Calculated properties

DFT (r2SCAN) predicts that platinum gallium aluminum silicide (Pt<sub>3</sub>Ga<sub>2</sub>Al<sub>3</sub>Si) (space group #44) has an E<sub>form</sub> of -0.80 eV per atom.
DFT-PBEsol gives BiAsO<sub>3</sub> (space group #33) an E<sub>form</sub> of -1.25 eV per atom.
DFT (r2SCAN) predicts that calcium yttrium nitride (CaYN<sub>3</sub>) (space group #8) has an E<sub>form</sub> of -1.07 eV per atom.
DFT (r2SCAN) predicts that Ni<sub>4</sub>Ge<sub>3</sub>P<sub>9</sub> (space group #1) (non-spin-polarized) has an E<sub>form</sub> of -0.30 eV per atom.
r²SCAN+rVV10 predicts that cesium mercury bromide (Cs<sub>3</sub>HgBr<sub>5</sub>) (space group #140) has an E<sub>form</sub> of -1.58 eV per atom.
r²SCAN+rVV10 gives Th2SiO6 (space group C2) an E<sub>form</sub> of -3.75 eV per atom.
DFT (r2SCAN) gives AlSnO(BO3) (space group Pnma) an E<sub>form</sub> of -2.54 eV per atom.
DFT (r2SCAN) gives barium aluminum arsenide (Ba<sub>3</sub>Al<sub>2</sub>As<sub>4</sub>) (space group #62) an E<sub>form</sub> of -1.18 eV per atom.
r²SCAN+rVV10 predicts that Li4PCl (space group I41/a) has an E<sub>form</sub> of -1.17 eV per atom.
r²SCAN+rVV10 predicts that GeH<sub>2</sub> (space group #62) has an E<sub>form</sub> of 0.11 eV per atom.
DFT (r2SCAN) predicts that platinum aluminum tantalum oxide (Pt<sub>2</sub>AlTaO<sub>8</sub>) (space group #44) has an E<sub>form</sub> of -1.89 eV per atom.
r²SCAN+rVV10 gives strontium calcium iodide (SrCa<sub>2</sub>I<sub>6</sub>) (space group #12) an E<sub>form</sub> of -1.84 eV per atom.
DFT (r2SCAN) predicts that iron cobalt nitride (Fe<sub>3</sub>CoN) (space group #221) has an E<sub>form</sub> of -0.02 eV per atom.
DFT (r2SCAN) predicts that barium indium telluride (BaIn<sub>2</sub>Te<sub>4</sub>) (space group #66) has an E<sub>form</sub> of -0.98 eV per atom.
DFT (r2SCAN) gives CsGeSiH (space group #156) an E<sub>form</sub> of -0.15 eV per atom.
hybrid DFT (HSE06) predicts that beta-PtO<sub>2</sub> (space group #58) has an E<sub>form</sub> of -0.48 eV per atom. In the lab, PtO2 (phase not stated) shows a formation enthalpy of -133.3 kJ/mol.